Computed values

Within r2SCAN, hexagonal ScTi3Ga3 [P6_3/m] is found to have a L* of 78, a CIELAB a* of 2, a b* value of -1 and a C* (CIELAB color) of 2.
Within r2SCAN, tetragonal SmRu2Si2 [I4/mmm] is found to have a bulk modulus B of 151 GPa.